Computed values

rev-vdW-DF2 predicts that the CH3CH2CH2 adsorbate on the Al/Ir-terminated IrAl(110) facet has a net charge of the adsorbed species by Bader analysis of -0.15 e, a work function change upon adsorption at one adsorbate per 1.02 nm² of -0.46 eV and a highest harmonic wavenumber of the adsorbate of 3012 1/cm.